When La3N2S (space group P-3m1) is calculated with DFT-PBEsol, the bulk modulus is 114 GPa. When rock-salt ZrC (space group Fm-3m) is calculated with DFT-PBEsol, the bulk modulus is 237 GPa. Experimentally, it has a bulk modulus of 223.1 GPa (rock salt, single crystal, from stiffness constants). We ran PET-OMAD-S (machine-learned potential) on YLuPAsO8 (space group I-4m2) and found that its bulk modulus is 133 GPa. When Nb1 Rb3 Se3 Te1 (space group R3m) is calculated with MACE-MPA-0 (machine-learned potential), the bulk modulus is 16 GPa. When Li2 O5 Sc2 Se2 Sr3 (space group I4/mmm) is calculated with DFT-PBEsol, the bulk modulus is 78 GPa. When Rh1 Sc1 Ti1 (space group P4/nmm) is calculated with DFT-PBEsol, the bulk modulus is 109 GPa. We ran PBEsol+SOC on HgSnN2 (space group I-42d) and found that its bulk modulus is 128 GPa. When GaAlNP (space group P2221) is calculated with PET-OMAD-S (machine-learned potential), the bulk modulus is 117 GPa. When MgPt6Ga (space group P4/mmm) is calculated with MACE-MPA-0 (machine-learned potential), the bulk modulus is 189 GPa. We ran DFT-HSE06 on C1 N2 V1 W2 (space group C2) and found that its bulk modulus is 411 GPa. We ran DFT-PBEsol on Mg5GaSn (space group P4/mmm) and found that its bulk modulus is 45 GPa. We ran DFT-PBEsol on Ba1 Br6 Ni1 (space group R-3m) and found that its bulk modulus is 24 GPa.